DFT results

tetragonal Fe1 Pd4 Pt4 (I4/mmm, No. 139) was studied in DFT-r2SCAN, where its density of states within about 0.4 eV of the Fermi level equals 0.875 states/eV per atom, its spin polarisation near the Fermi level equals -15.27 % and its largest spin moment on one atom equals 3.485 μB.